First-principles data

Calculations on an N atom (in N2, which has no bond to the surface; bonded to N; one of 2 alike) of reacted N2O (split into N2 (with no bond to the surface) and O (on Si)) on hydrogen-passivated Si(110) surface with one H per outermost Si atom (θ = 0.80 nm⁻²) with r2SCAN on r2SCAN+rVV10 geometries (remark: other products may be lower; less sure, as electrons probably drifted into a level that the hole pulls down; a charge-transfer final state, so the main line may lie higher) yield a Bader charge of N (with the core hole, counting its charge) of -0.61 e and an adsorbate's gain of Bader electrons with the core hole (which overstates the charge transfer) of 0.62.
With r2SCAN on r2SCAN+rVV10 geometries, we obtain for a surface N atom (bonded to 3 Si, and to B of the adsorbate; 0.4 Å above the adsorbate-free surface's top heavy atom) beside intact adsorbed BCl3 on pristine (10-10) facet of β-phase Si₃N₄ (θ = 0.76 nm⁻²) (remark: at best metastable, as a reacted form is lower; a bond of the surface opens) a Bader charge of N (ground state) of -2.29 e and a Bader charge of N (with the core hole, counting its charge) of -1.74 e.
Calculations on Ca on Ga's site next to interstitial Ga in wurtzite GaN (P63mc) (charge 0) with r2SCAN meta-GGA yield a Bader charge of N (one atom 3.2 Å from the defect's centre) of -1.61 e, a Bader charge of N (mean over 2 atoms 3.5 Å from the defect's centre) of -1.67 e, a Bader charge of N (one atom 3.7 Å from the defect's centre) of -1.67 e, a Bader charge of Ga (one atom 3.8 Å from the defect's centre, the lower in value of 2 sorts there) of 1.28 e, a Bader charge of Ga (one atom 3.8 Å from the defect's centre, the higher in value of 2 sorts there) of 1.59 e and a Bader charge of Ga (one atom 3.9 Å from the defect's centre) of 1.56 e.
Calculations on the beryllium-nitrogen pair (Be_B–N_B) in hexagonal boron nitride (at the measured lattice, charge +1, atom: N with 3 N at 1.30 to 1.37 Å, part of the defect) with r2SCAN meta-GGA yield a Bader charge of N (ground state) of 0.07 e.